Simulation summary

crystal  symmetry  functional  net moment [μB per atom]
Au2 O4 Sr3  P$\bar{4}$2$_{1}$c, no. 114  DFT (r2SCAN)  0.00